Computed values

crystal	space group	functional	remark	formation energy [eV/atom]
trigonal Hf2NbO6	P-3m1	PBE	doubtful: it includes the strain energy of another functional's geometry	-3.00
trigonal HfSi4C5	P3m1	PBE	-	-0.15
Fe2CoPd	P4/mmm	LDA	doubtful: it includes the strain energy of another functional's geometry	0.09
cubic Sr2NiWS6	Fm-3m	PBE	-	-0.84
cubic TiNF	F-43m	PBE	doubtful: it includes the strain energy of another functional's geometry	-1.83
CaMnFeAs2	I-4m2	PBEsol	-	-0.56
tetragonal Sr2HfSnO6	I4/m	RPBE	-	-2.79
tetragonal RbAgO	I4/mmm	r²SCAN	doubtful: it includes the strain energy of another functional's geometry	-0.88
tetragonal PdFeGaAl	P4mm	PBEsol	-	-0.54
trigonal RuCu	P3m1	PBE	doubtful: it includes the strain energy of another functional's geometry	0.25
trigonal ordered In0.5Ga0.5S0.5Te0.25Se0.25	P3	PBE+D3(BJ)	-	-0.45
orthorhombic Na2Fe5Bi	Cmcm	PBE	-	0.49
Sn5Se2Te3	R-3m	PET-OMat-S (machine-learned potential)	-	-0.35
monoclinic PtNi3GeSi3	Pm	PBE	-	-0.48
GeSi7	R3m	r2SCAN+SOC	doubtful: it includes the strain energy of another functional's geometry	0.00
cubic perovskite LaTiO3	-	PBEsol	-	-3.33